r2SCAN run on interstitially incorporated Ir in amorphous LaAlO3, total cell charge +2, mean over cells of the lowest-energy site (remark: a learned potential made the glass) finished: electrons lost by Ir according to Bader charge analysis = 0.83 e, net magnetic moment (spin) = 1 μ_B
r²SCAN on r²SCAN+rVV10 geometries run on clean Ir(111) surface, surface Ir atom (bonded to 9 Ir, and to O of the adsorbate; 0.1 Å above the adsorbate-free surface's top heavy atom; one of 4 alike) beside the adsorbed product of the step O2 → O* + O* (O2 dissociates at its O-O bond), θ = 0.98 nm⁻² (remark: the product may have lower forms) finished: ground-state q_Bader(Ir) = 0.19 e, QTAIM charge of Ir in the presence of the core hole, including the hole's charge = 0.03 e, highest minus lowest initial-state Ir 4f7/2 core-level shift (CLS) among like atoms = 0.14 eV